First-principles data

Within r2SCAN+rVV10, TlHg5Cl11 in C2/m is found to have an incompressibility of 19 GPa.

Within DFT (r2SCAN), Ba$_2$Ga$_2$Ge$_2$P in C2/m, No. 12 is found to have an incompressibility of 45 GPa.

Within r2SCAN+rVV10, CsCl-type ThBi is found to have an incompressibility of 76 GPa.

Within r2SCAN+rVV10, C20H32Ag2N6O6P2 in P-1 is found to have an incompressibility of 21 GPa.

Within DFT (r2SCAN), PdTi5S10 in P-1 is found to have an incompressibility of 57 GPa.

Within DFT (r2SCAN), Sc$_3$Pt$_2$Ag$_3$ in P$\bar{6}$2m, No. 189 is found to have an incompressibility of 105 GPa.

Within r2SCAN+rVV10, Sr$_2$ZnSbAs in Cmc2$_1$, No. 36 is found to have an incompressibility of 44 GPa.

Within DFT (r2SCAN), Ag9InGa2 in P4/mmm is found to have an incompressibility of 95 GPa.

Mn$_6$NiGaN$_2$ in Fm$\bar{3}$m, No. 225 was studied in DFT (r2SCAN), where its incompressibility equals 147 GPa.

Within r2SCAN+rVV10, LiBiI$_4$ in P2/m, No. 10 is found to have an incompressibility of 15 GPa.

Within DFT (r2SCAN), Sr2NF in Fd-3m is found to have an incompressibility of 62 GPa.

Within DFT (r2SCAN), Pd$_2$In$_2$O$_7$ pyrochlore is found to have an incompressibility of 213 GPa.

Within DFT (r2SCAN), LaIrAl$_2$ in Cmcm, No. 63 is found to have an incompressibility of 86 GPa.

Within DFT (r2SCAN), Ba$_5$Ga$_5$Sn in P$\bar{6}$m2, No. 187 is found to have an incompressibility of 31 GPa.

C22H32N2O5 in P1 was studied in r2SCAN+rVV10, where its incompressibility equals 10 GPa.

MgTiCoIr in F$\bar{4}$3m, No. 216 was studied in DFT (r2SCAN), where its incompressibility equals 159 GPa.

YAuO in P4/nmm was studied in DFT (r2SCAN), where its incompressibility equals 98 GPa.

C6H5CuN4O2S in P21/c was studied in r2SCAN+rVV10, where its incompressibility equals 20 GPa.

Within DFT (r2SCAN), Th$_2$Mn$_{12}$P$_7$ in P$\bar{6}$, No. 174 is found to have an incompressibility of 95 GPa.

Within r2SCAN+rVV10, C$_{15}$H$_{23}$NO in C2, No. 5 is found to have an incompressibility of 10 GPa.

Pd$_2$PtGa in P4/mbm, No. 127 was studied in DFT (r2SCAN), where its incompressibility equals 191 GPa.

Ba$_2$Sr$_{13}$ in P$\bar{1}$, No. 2 was studied in DFT (r2SCAN), where its incompressibility equals 11 GPa.

Within r2SCAN+rVV10, MoSb in P4/nmm, No. 129 is found to have an incompressibility of 68 GPa.

Within DFT (r2SCAN), pyrite-type ZnSe$_2$ is found to have an incompressibility of 66 GPa.

ScIrAu$_2$ in P4/mmm, No. 123 was studied in DFT (r2SCAN), where its incompressibility equals 181 GPa.

Within DFT (r2SCAN), MnAl$_2$Ge in Cmcm, No. 63 is found to have an incompressibility of 100 GPa.

Within DFT (r2SCAN), Ho$_3$Ni$_6$Ga$_2$ in Im$\bar{3}$m, No. 229 is found to have an incompressibility of 114 GPa.

CsSnBi in P6$_3$mc, No. 186 was studied in r2SCAN+rVV10, where its incompressibility equals 22 GPa.

C$_6$H$_{12}$Li$_2$O$_{12}$S$_2$ in P$\bar{1}$, No. 2 was studied in r2SCAN+rVV10, where its incompressibility equals 30 GPa.

Ho$_2$SiO$_4$Se in Pbcm, No. 57 was studied in DFT (r2SCAN), where its incompressibility equals 123 GPa.

Within DFT (r2SCAN), K2Mo9S11 in R-3c is found to have an incompressibility of 52 GPa.

Within DFT (r2SCAN), Mg$_6$In$_5$ in Cmmm, No. 65 is found to have an incompressibility of 42 GPa.